First-principles data

crystal, space group, case, theory, result
VCo4Ga3, Cmcm, -, GGA-PBEsol, lattice constant a 5.636 Å; lattice constant b 11.44 Å; lattice constant c 5.696 Å; density 8.967 g/cm³; mean distance to the nearest neighbour 2.442 Å; shortest distance from V to its first shell of neighbours 2.435 Å
HgTeSe2, C2/m, -, r2SCAN+D3(BJ), energy of formation -0.12 eV per atom
ordered Ge0.875Si0.125, Cm, "ε_[100] = +1.5%, uniaxial", HSE06@PBE, computed band gap 0.67 eV
C2H8CoN2O4Te2, P21/c, P = 8 GPa, r²SCAN, computed band gap 0.40 eV